{"compound": "ScMn2", "space_group": "Fd-3m", "system": "on the lattice of ScOs2", "method": "DFT-LDA", "density of states within about 0.2 eV of the Fermi level [states/eV per atom]": 1.594, "spin polarisation near the Fermi level [%]": 28.93, "largest spin moment on one atom [μB]": 0.278}
{"compound": "SrAuAg", "space_group": "C2/m", "method": "mBEEF", "density of states within about 0.2 eV of the Fermi level [states/eV per atom]": 0.312}
{"compound": "Cu3In", "space_group": "Pmmn", "method": "DFT (PBEsol)", "density of states within about 0.2 eV of the Fermi level [states/eV per atom]": 0.336}
{"compound": "Lu2O2Cl5", "space_group": "Cmmm", "method": "LDA+U", "density of states within about 0.2 eV of the Fermi level [states/eV per atom]": 1.290}
{"compound": "Co2InAg3Au4", "space_group": "Amm2", "method": "mTASK", "remark": "not the ground state", "density of states within about 0.2 eV of the Fermi level [states/eV per atom]": 0.333, "spin polarisation near the Fermi level [%]": -21.12, "largest spin moment on one atom [μB]": 2.303}
{"compound": "NiAs-type PtSn", "system": "+3.6% [11-20]/[1-100] shear strain", "method": "HSE06 hybrid DFT", "density of states within about 0.2 eV of the Fermi level [states/eV per atom]": 0.296, "mean Fermi velocity [10⁵ m/s]": 12.32}
{"compound": "HfTa2VC3", "space_group": "R3m", "method": "optB88-vdW", "density of states within about 0.2 eV of the Fermi level [states/eV per atom]": 0.637}
{"compound": "CaIrGaSn", "space_group": "Cmc2_1", "system": "P = 1 GPa", "method": "r2SCAN meta-GGA", "density of states within about 0.2 eV of the Fermi level [states/eV per atom]": 0.448}